{"compound": "La5PbTe4", "space_group": "I4/m, no. 87", "method": "r²SCAN+rVV10", "formation energy [eV/atom]": -1.68}